r2SCAN, quasi-harmonic to first order predicts that AcB2C2 (space group P4/mbm) has a mean linear thermal expansion coefficient at 300 K from r2SCAN of 4.7 10⁻⁶/K, a linear thermal expansivity α averaged from 300 K to 1000 K using the r2SCAN meta-GGA of 6.0 10⁻⁶/K and a thermodynamic Gruneisen parameter γth at T = 300 K from the r2SCAN meta-GGA of 1.06.
r2SCAN, quasi-harmonic to first order predicts that Ag7Sn (space group P-6m2) has a mean linear thermal expansion coefficient at 300 K from r2SCAN of 21.9 10⁻⁶/K, a thermodynamic Gruneisen parameter γth at T = 300 K from the r2SCAN meta-GGA of 2.72 and an isochoric temperature derivative of pressure at 300 K from r2SCAN of 6.16 MPa/K.
r2SCAN+rVV10, quasi-harmonic to first order gives α-titanium sesquioxide a mean linear thermal expansion coefficient at 300 K from r2SCAN of 5.8 10⁻⁶/K, a linear thermal expansivity α averaged from 300 K to 1000 K using the r2SCAN meta-GGA of 7.3 10⁻⁶/K and a thermodynamic Gruneisen parameter γth at T = 300 K from the r2SCAN meta-GGA of 1.29. Experiment gives Ti2O3 (R-3c) a linear thermal expansion coefficient of -5.8 10⁻⁶/K (along a, 283 to 333 K) and a Grüneisen parameter of 1.13.
r2SCAN, quasi-harmonic to first order predicts that MoAlSi (space group P3_212) has a mean linear thermal expansion coefficient at 300 K from r2SCAN of 7.2 10⁻⁶/K, a linear thermal expansivity α averaged from 300 K to 1000 K using the r2SCAN meta-GGA of 8.1 10⁻⁶/K, a thermodynamic Gruneisen parameter γth at T = 300 K from the r2SCAN meta-GGA of 1.58 and an isochoric temperature derivative of pressure at 300 K from r2SCAN of 4.01 MPa/K. When MoAlSi (TaSi2 type, P6222) is measured, the linear thermal expansion coefficient is 10.8 10⁻⁶/K (along c, mean up to 800 C, X-ray lattice parameters).
r2SCAN, quasi-harmonic to first order predicts that TmNiSn (space group Pnma) has a mean linear thermal expansion coefficient at 300 K from r2SCAN of 12.1 10⁻⁶/K, a linear thermal expansivity α averaged from 300 K to 1000 K using the r2SCAN meta-GGA of 12.5 10⁻⁶/K, a thermodynamic Gruneisen parameter γth at T = 300 K from the r2SCAN meta-GGA of 1.76 and an isochoric temperature derivative of pressure at 300 K from r2SCAN of 3.66 MPa/K.
r2SCAN, quasi-harmonic to first order gives Na2AuP (space group Cmcm) a mean linear thermal expansion coefficient at 300 K from r2SCAN of 30.1 10⁻⁶/K and a thermodynamic Gruneisen parameter γth at T = 300 K from the r2SCAN meta-GGA of 1.66.
r2SCAN, quasi-harmonic to first order gives CaLaTc4Si4 (space group P4/mmm) a mean linear thermal expansion coefficient at 300 K from r2SCAN of 7.2 10⁻⁶/K, a linear thermal expansivity α averaged from 300 K to 1000 K using the r2SCAN meta-GGA of 7.8 10⁻⁶/K, a thermodynamic Gruneisen parameter γth at T = 300 K from the r2SCAN meta-GGA of 1.22 and an isochoric temperature derivative of pressure at 300 K from r2SCAN of 2.57 MPa/K.
r2SCAN, quasi-harmonic to first order gives CaB2C4 (space group Amm2) a mean linear thermal expansion coefficient at 300 K from r2SCAN of 4.2 10⁻⁶/K, a linear thermal expansivity α averaged from 300 K to 1000 K using the r2SCAN meta-GGA of 5.8 10⁻⁶/K, a thermodynamic Gruneisen parameter γth at T = 300 K from the r2SCAN meta-GGA of 0.85 and an isochoric temperature derivative of pressure at 300 K from r2SCAN of 1.43 MPa/K.
r2SCAN+rVV10, quasi-harmonic to first order gives K2LaClF4 (space group P4/mmm) a mean linear thermal expansion coefficient at 300 K from r2SCAN of 26.0 10⁻⁶/K and a thermodynamic Gruneisen parameter γth at T = 300 K from the r2SCAN meta-GGA of 1.44.
r2SCAN, quasi-harmonic to first order gives ReAlSi (space group I4mm) a mean linear thermal expansion coefficient at 300 K from r2SCAN of 6.4 10⁻⁶/K, a linear thermal expansivity α averaged from 300 K to 1000 K using the r2SCAN meta-GGA of 7.1 10⁻⁶/K, a thermodynamic Gruneisen parameter γth at T = 300 K from the r2SCAN meta-GGA of 1.62 and an isochoric temperature derivative of pressure at 300 K from r2SCAN of 4.20 MPa/K.
r2SCAN, quasi-harmonic to first order predicts that Na2Sr2PbO5 (space group C2) has a mean linear thermal expansion coefficient at 300 K from r2SCAN of 11.0 10⁻⁶/K, a linear thermal expansivity α averaged from 300 K to 1000 K using the r2SCAN meta-GGA of 11.9 10⁻⁶/K, a thermodynamic Gruneisen parameter γth at T = 300 K from the r2SCAN meta-GGA of 1.04 and an isochoric temperature derivative of pressure at 300 K from r2SCAN of 2.47 MPa/K.
r2SCAN, quasi-harmonic to first order predicts that boron suboxide (space group R-3m) has a mean linear thermal expansion coefficient at 300 K from r2SCAN of 2.6 10⁻⁶/K, a linear thermal expansivity α averaged from 300 K to 1000 K using the r2SCAN meta-GGA of 5.3 10⁻⁶/K, a thermodynamic Gruneisen parameter γth at T = 300 K from the r2SCAN meta-GGA of 0.76 and an isochoric temperature derivative of pressure at 300 K from r2SCAN of 1.75 MPa/K.
r2SCAN, quasi-harmonic to first order predicts that hexagonal molybdenum phosphide has a mean linear thermal expansion coefficient at 300 K from r2SCAN of 5.6 10⁻⁶/K, a linear thermal expansivity α averaged from 300 K to 1000 K using the r2SCAN meta-GGA of 6.4 10⁻⁶/K, a thermodynamic Gruneisen parameter γth at T = 300 K from the r2SCAN meta-GGA of 1.51 and an isochoric temperature derivative of pressure at 300 K from r2SCAN of 3.71 MPa/K.